(0001) surface of wurtzite CoO bearing 5.7 bridging OH groups per square nanometre, representing cobalt native oxide, H2O adsorbed on a full inhibitor layer of 3-hexyne (bound by hexyne + H* → C6H11*; 2.8 per nm²), 1.40 nm² periodic slab model | transition-state theory on optB88-vdW//r2SCAN+rVV10 (remark: r2SCAN+rVV10 missed its lab check on layers' densities and losses; includes a rearrangement of the surface; this method nearly closes the oxide's gap) | molecular desorption activation energy from the local Arrhenius slope at 250 °C: 0.70 eV | lg(k_des/s⁻¹), molecular desorption, T = 150 °C: 8.8 | lg(k_des/s⁻¹), molecular desorption, T = 250 °C: 10.4 | lg(k_des/s⁻¹), molecular desorption, T = 350 °C: 11.5 | lg(k_des/s⁻¹), molecular desorption, T = 450 °C: 12.2
a-Si₃N₄ with 4.3 NH₂/nm² and 4.3 NH/nm², H2O adsorbed on a full inhibitor layer of 1,2,4-triazole (bound by triazole + NH2* → C2H2N3* + NH3; 3.4 per nm²), 1.16 nm² periodic slab model | transition-state theory on rev-vdW-DF2//r2SCAN+rVV10 (remark: r2SCAN+rVV10 missed its lab check on layers' densities and losses; one patch of a glass that a learned potential made; the slab has a lower form) | molecular desorption activation energy from the local Arrhenius slope at 250 °C: 0.60 eV | lg(k_des/s⁻¹), molecular desorption, T = 150 °C: 9.4 | lg(k_des/s⁻¹), molecular desorption, T = 250 °C: 10.8 | lg(k_des/s⁻¹), molecular desorption, T = 350 °C: 11.7 | lg(k_des/s⁻¹), molecular desorption, T = 450 °C: 12.3
amorphous HfO2 with 6.7 OH per nm², bis(cyclopentadienyl)dihydridomolybdenum adsorbed, 1.19 nm² cell | transition-state theory on optB88-vdW//r2SCAN+rVV10 (remark: not checked against measurements; one patch of a glass that a learned potential made) | molecular desorption activation energy from the local Arrhenius slope at 250 °C: 1.31 eV | lg(k_des/s⁻¹), molecular desorption, T = 150 °C: 1.8 | lg(k_des/s⁻¹), molecular desorption, T = 250 °C: 4.8 | lg(k_des/s⁻¹), molecular desorption, T = 350 °C: 6.9 | lg(k_des/s⁻¹), molecular desorption, T = 450 °C: 8.3
clean Mo(110) surface, (tert-butylimido)tris(dimethylamido)tantalum adsorbed on a full inhibitor layer of aniline (bound by aniline → C6H6N* + ½ H2; 2.6 per nm²), less one molecule per cell,, 1.54 nm² periodic slab model | transition-state theory on r2SCAN+rVV10 (remark: not checked against measurements; its electronic state is in doubt; with estimated vibrations) | molecular desorption activation energy from the local Arrhenius slope at 250 °C: 1.05 eV | log10 of the prefactor of molecular desorption in s⁻¹ at 250 °C: 19.8 | lg(k_des/s⁻¹), molecular desorption, T = 150 °C: 7.2 | lg(k_des/s⁻¹), molecular desorption, T = 250 °C: 9.7 | lg(k_des/s⁻¹), molecular desorption, T = 350 °C: 11.3